MgP2Sn in I-42d, #122 was studied in HSEsol, where its calculated band gap equals 2.05 eV.